First-principles data

| Compound | Space group | Case | Theory | Remark | Result |
|---|---|---|---|---|---|
| A15 Nb3Ga | Pm-3n | +3% uniaxial strain along [001], other dimensions held | PBE | - | mean distance to the nearest neighbour 2.659 Å; shortest distance from Ga to its first shell of neighbours 2.906 Å; longest distance from Ga to its first shell of neighbours 2.951 Å |
| orthorhombic AuPb4 | Ccce | applied [100]–[001] shear of +4.5% | PBEsol | - | mean distance to the nearest neighbour 2.929 Å; shortest distance from Pb to its first shell of neighbours 2.910 Å; longest distance from Pb to its first shell of neighbours 3.031 Å |
| alpha-cristobalite SiO2 | P43212 | +6.75% shear strain between [001] and [100] | LDA | - | mean distance to the nearest neighbour 1.611 Å; shortest distance from Si to its first shell of neighbours 1.605 Å; longest distance from Si to its first shell of neighbours 1.625 Å |
| ScLuO3 | P3m1 | +3.6% biaxial strain in the (0001) plane, other dimensions held | PBE | - | mean distance to the nearest neighbour 2.191 Å; shortest distance from Sc to its first shell of neighbours 2.090 Å; longest distance from Sc to its first shell of neighbours 2.120 Å |
| cubic Ni4SiGeO8 | F-43m | (001)-plane biaxial strain: -4.5%, cell clamped out of plane | PBE | - | mean distance to the nearest neighbour 1.780 Å; shortest distance from O to its first shell of neighbours 1.642 Å; longest distance from O to its first shell of neighbours 1.762 Å |
| monoclinic Na2H2AsI | Pm | cell parameters taken from Na2H2SbI | PBE | - | mean distance to the nearest neighbour 2.271 Å; mean distance from the As site to its first shell of neighbours 1.550 Å |
| monoclinic Sn2Ge3Si3 | Cm | uniaxial strain ∥ [100]: +2%, transverse dimensions constant | PBEsol | - | mean distance to the nearest neighbour 2.460 Å; shortest distance from Ge to its first shell of neighbours 2.423 Å; longest distance from Ge to its first shell of neighbours 2.639 Å |
| trigonal HgZnSe2 | P3m1 | applied [11-20]–[1-100] shear of +4.5% | PBEsol | - | mean distance to the nearest neighbour 2.498 Å; shortest distance from Se to its first shell of neighbours 2.442 Å; longest distance from Se to its first shell of neighbours 2.630 Å |
| tetragonal HfZrN2 | P4mm | (001)-plane biaxial strain: +2%, cell clamped out of plane | PBEsol | - | mean distance to the nearest neighbour 2.257 Å; shortest distance from Zr to its first shell of neighbours 2.289 Å; longest distance from Zr to its first shell of neighbours 2.315 Å |
| rhombohedral BaSrNBr | R3m | uniaxial strain ∥ [0001]: +2.4%, transverse dimensions constant | PBEsol | - | mean distance to the nearest neighbour 2.831 Å; shortest distance from Br to its first shell of neighbours 3.229 Å; longest distance from Br to its first shell of neighbours 3.529 Å |
| rhombohedral TlGaSeTe | R3m | applied [1-100]–[0001] shear of +2.4% | PBE+D3(BJ) | - | mean distance to the nearest neighbour 2.656 Å; shortest distance from Ga to its first shell of neighbours 2.569 Å; longest distance from Ga to its first shell of neighbours 2.631 Å |
| tetragonal TlInClBr | P4mm | uniaxial strain ∥ [001]: +2%, transverse dimensions constant | PBE | - | mean distance to the nearest neighbour 3.250 Å; shortest distance from Cl to its first shell of neighbours 3.209 Å; longest distance from Cl to its first shell of neighbours 4.093 Å |
| orthorhombic Rb2PtS2 | Immm | (001)-plane biaxial strain: +3%, cell clamped out of plane | PBE | - | mean distance to the nearest neighbour 2.831 Å; shortest distance from S to its first shell of neighbours 2.426 Å; longest distance from S to its first shell of neighbours 2.426 Å |
| orthorhombic W3MoSe8 | Imm2 | (001)-plane biaxial strain: +1%, cell clamped out of plane | PBE+D3(BJ) | - | mean distance to the nearest neighbour 2.534 Å; shortest distance from W to its first shell of neighbours 2.530 Å; longest distance from W to its first shell of neighbours 2.542 Å |
| monoclinic NaCu7O4 | C2/m | applied [010]–[001] shear of +1.5% | PBE | - | mean distance to the nearest neighbour 1.885 Å; shortest distance from Cu to its first shell of neighbours 1.831 Å; longest distance from Cu to its first shell of neighbours 1.885 Å |
| TaInPCl | - | two-dimensional (2D) nanosheet, +3% in-plane biaxial strain | PBE | - | mean distance to the nearest neighbour 2.549 Å; height between the outermost atoms 5.853 Å; shortest distance from P to its first shell of neighbours 2.481 Å; longest distance from P to its first shell of neighbours 2.638 Å |
| hexagonal CuRhP | P-62m | cell parameters taken from CuCoP | PBE | - | mean distance to the nearest neighbour 2.329 Å; mean distance from the Rh site to its 11 nearest neighbours 2.549 Å |
| InAl3PAs3 | Pm | -2.4% uniaxial strain along [001], other dimensions held | PBEsol | - | mean distance to the nearest neighbour 2.425 Å; shortest distance from Al to its first shell of neighbours 2.381 Å; longest distance from Al to its first shell of neighbours 2.466 Å |
| MoSSe | - | two-dimensional (2D) nanosheet, +6% in-plane biaxial strain | r2SCAN | - | mean distance to the nearest neighbour 2.492 Å; height between the outermost atoms 3.255 Å; shortest distance from Se to its first shell of neighbours 2.568 Å; longest distance from Se to its first shell of neighbours 2.591 Å |
| yellow-phase caesium lead iodide | - | applied [001]–[010] shear of +3.6% | PBEsol | - | mean distance to the nearest neighbour 3.284 Å; shortest distance from I to its first shell of neighbours 3.079 Å; longest distance from I to its first shell of neighbours 3.334 Å |
| orthorhombic GeS | Pnma | -1.5% biaxial strain in the (100) plane, other dimensions held | rev-vdW-DF2 | - | mean distance to the nearest neighbour 2.451 Å; shortest distance from S to its first shell of neighbours 2.451 Å; longest distance from S to its first shell of neighbours 2.464 Å |
| Fe2CoNiB4 | Pm | +1.2% shear strain between [100] and [010] | PBEsol | - | mean distance to the nearest neighbour 1.945 Å; shortest distance from Co to its first shell of neighbours 2.079 Å; longest distance from Co to its first shell of neighbours 2.128 Å |
| tetragonal KLaRu2O6 | P4/mmm | applied [100]–[001] shear of +2.25% | PBE | - | mean distance to the nearest neighbour 2.115 Å; shortest distance from Ru to its first shell of neighbours 1.882 Å; longest distance from Ru to its first shell of neighbours 2.028 Å |
| tetragonal BaSrZr2O6 | P4/mmm | - | PBEsol | doubtful | mean distance to the nearest neighbour 2.239 Å; lattice constant c 8.302 Å; mean distance from the Zr site to its 6 nearest neighbours 2.076 Å |